DFT results

With LDA, we obtain for tetragonal Co2Ag3Al3 in P4/mmm (at p = 2.5 GPa) a net magnetization of 0.1 μB/atom.
With r2SCAN+D3(BJ), we obtain for C2H5PO2 in P1 (at 4 GPa) an average volume per atom of 8 Å3/atom.
With rev-vdW-DF2, we obtain for trigonal VNbS2Se2 in P-3m1 a net magnetization of 0.1 μB/atom.
With SevenNet-0 (machine-learned potential), we obtain for tetragonal La2In2Ge2O in I4/mmm an average volume per atom of 24 Å3/atom.
With HSE06, we obtain for tetragonal MnCu3Te4 in P-42m (lattice parameters set to MnFe3Te4 values) a net magnetization of 0.3 μB/atom.
Calculations on tetragonal CaPb2Te3 in I4/mmm with PBE0 yield a calculated bandgap energy of 2.2 eV.
Calculations on monoclinic HfZrTi2S4Se4 in C2/m with SCAN+rVV10 yield an average volume per atom of 22 Å3/atom.
With B3PW91, we obtain for rhombohedral La2GeCl2 in R-3m a calculated bandgap energy of 1.2 eV.
Calculations on orthorhombic Cr2AgN in Pmmn with r²SCAN (remark: not the ground state) yield a net magnetization of 0.7 μB/atom.
With PBEsol, we obtain for Lu2S3 in Pnma (+2% uniaxial strain along [001]) a harmonic average of the effective mass of holes over crystal directions of 0.510 mₑ, an energy difference ΔE with respect to the unstrained lattice of 1.854 meV atom⁻¹ and an axial stress under uniaxial loading (tensile positive) of 1.623 GPa.
With PET-OMat-S (machine-learned potential), we obtain for cubic ZrFe2Sn in Fm-3m a polycrystalline longitudinal sound velocity of 5.628 km s⁻¹, a polycrystalline shear wave velocity of 3.318 km s⁻¹ and a θD from the mean sound velocity of 442.0 K.
With OFR2, we obtain for cubic Fe7Co in Fm-3m (remark: doubtful: it includes the strain energy of another functional's geometry) a formation energy from the elements of 0.2 eV/atom.
Calculations on C13H12N2O2 in P-1 (+2.4% biaxial strain in the (001) plane) with GW (G0W0 from r2SCAN) yield a calculated bandgap energy of 5.3 eV.
With MGGAC, we obtain for rhombohedral CaSnC2O6 in R-3 (-1.5% (0001) biaxial strain) a harmonic average of the effective mass of holes over crystal directions of 3.335 mₑ.
Calculations on tetragonal Ti2MnRh2AuGa2 in P-4m2 with PET-OMat-S (machine-learned potential) yield an average volume per atom of 15 Å3/atom.
With MS-B86bl, we obtain for monoclinic ZrVS3Se in Pm (-0.75% uniaxial deformation along [010]) a calculated bandgap energy of 0.0 eV.